Crystal; Method; net spin moment [μB/atom]
rock-salt TaN; r2SCAN+rVV10; 0.00